First-principles data

Within PBEsol with the coupling to phonons, Sc3AlO (Pm-3m) is found to have a γ of 9.89 mJ/(mol K²).
Within PBEsol with the coupling to phonons, LaTh$_{3}$C$_{3}$N (Pm-3m, No. 221) is found to have a γ of 9.50 mJ/(mol K²).
Ti$_{3}$ON (R3m, No. 160) was studied in PBEsol with the coupling to phonons, where its γ equals 10.54 mJ/(mol K²).
CaCu$_{2}$Si$_{2}$ (I4/mmm, No. 139) was studied in PBEsol with the coupling to phonons, where its γ equals 4.40 mJ/(mol K²).